MACE-MPA-0 (machine-learned potential) run on tetragonal Fe2Ni9Pt [P4/mmm, #123] finished: lowest optical phonon at the zone centre (negative if imaginary) = 91.33 cm⁻¹
DFT-HSE06 run on orthorhombic Ga3Zr2 [Cmcm, #63] finished: lowest optical phonon at the zone centre (negative if imaginary) = 37.36 cm⁻¹
MACE-MPA-0 (machine-learned potential) run on tetragonal AlMn2 [I4/mmm, #139] finished: lowest optical phonon at the zone centre (negative if imaginary) = 156.4 cm⁻¹
HSE06+D3(BJ) run on Ti2SiSbTe2 [P-4m2] finished: lowest optical phonon at the zone centre (negative if imaginary) = 101.9 cm⁻¹
PET-OMat-S (machine-learned potential) run on tetragonal C2Co4IrRuSc2 [I4/mmm, #139] finished: lowest optical phonon at the zone centre (negative if imaginary) = 91.96 cm⁻¹
SevenNet-0 (machine-learned potential) run on hexagonal Ir6MnTi [P-6m2, #187] finished: lowest optical phonon at the zone centre (negative if imaginary) = 26.13 cm⁻¹
PET-OMat-S (machine-learned potential) run on Ru3Ir2PdNi6 [Pmm2] finished: lowest optical phonon at the zone centre (negative if imaginary) = 82.00 cm⁻¹
DFT-PBEsol run on rhombohedral Al3AuNb2 [R-3m, #166] finished: lowest optical phonon at the zone centre (negative if imaginary) = 93.95 cm⁻¹